Simulation summary

compound & space group & case & theory & remark & result \\
\hline
V3B4 & Immm & (100) surface, 4.4 Å film & DFT-PBEsol & - & electronic DOS in a window of about ±0.2 eV centered on the Fermi energy 0.572 states/eV per atom \\
Ni$_3$In$_2$Sb$_2$(001) surface & No. 12 & 5.1 Å thick layer & DFT-r2SCAN & - & electronic DOS in a window of about ±0.2 eV centered on the Fermi energy 0.483 states/eV per atom \\
WGeSi(110) surface & No. 107 & 11.5 Å thick layer & DFT (LDA) & - & electronic DOS in a window of about ±0.2 eV centered on the Fermi energy 0.603 states/eV per atom \\
Fe(001) surface & No. 227 & 7.7 Å thick layer & DFT-PBE & - & electronic DOS in a window of about ±0.2 eV centered on the Fermi energy 1.052 states/eV per atom; DOS spin polarization near E$_F$ -32.87 %; maximum local spin moment 2.942 μB \\
Mn2BiAs & P-6m2 & (11-20) surface, 7.6 Å film & WC & - & electronic DOS in a window of about ±0.2 eV centered on the Fermi energy 0.551 states/eV per atom; DOS spin polarization near E$_F$ -4.46 %; maximum local spin moment 3.406 μB \\
CuSn4 & Ccce & (110) surface, 5.6 Å film & DFT-PBEsol & doubtful & electronic DOS in a window of about ±0.2 eV centered on the Fermi energy 0.418 states/eV per atom \\
TaN(10$\bar{1}$0) surface & No. 189 & 6.0 Å thick layer & optB88-vdW & - & electronic DOS in a window of about ±0.2 eV centered on the Fermi energy 0.505 states/eV per atom \\
AuAg(11$\bar{2}$0) surface & No. 187 & 8.6 Å thick layer & DFT-PBE & doubtful & electronic DOS in a window of about ±0.2 eV centered on the Fermi energy 0.346 states/eV per atom \\
TiNiCu & I4mm & (110) surface, 4.4 Å film & DFT-PBEsol & - & electronic DOS in a window of about ±0.2 eV centered on the Fermi energy 0.909 states/eV per atom \\
WMo$_2$(010) surface & No. 69 & 4.4 Å thick layer & DFT-r2SCAN & - & electronic DOS in a window of about ±0.2 eV centered on the Fermi energy 0.932 states/eV per atom \\
TiMoCo(010) surface & No. 46 & 8.8 Å thick layer & DFT-r2SCAN & - & electronic DOS in a window of about ±0.2 eV centered on the Fermi energy 1.143 states/eV per atom \\
Ni$_3$AuIn$_2$ & No. 107 & - & DFT-PBE & - & electronic DOS in a window of about ±0.2 eV centered on the Fermi energy 0.664 states/eV per atom \\
NbMo2 & Fmmm & (010) surface, 6.8 Å film & DFT-PBE & - & electronic DOS in a window of about ±0.2 eV centered on the Fermi energy 1.053 states/eV per atom \\
rutile MoO$_2$(100) surface & No. 136 & 4.7 Å thick layer & DFT-PBE & - & electronic DOS in a window of about ±0.2 eV centered on the Fermi energy 0.715 states/eV per atom; DOS spin polarization near E$_F$ -4.38 %; maximum local spin moment 1.292 μB \\
Ti$_5$VC$_6$(010) surface & No. 12 & 4.5 Å thick layer & DFT-PBEsol & - & electronic DOS in a window of about ±0.2 eV centered on the Fermi energy 0.499 states/eV per atom \\
rock-salt ZrN & No. 225 & - & DFT-PBEsol & - & electronic DOS in a window of about ±0.2 eV centered on the Fermi energy 0.330 states/eV per atom; mean carrier speed at the Fermi energy 10.35 10⁵ m/s \\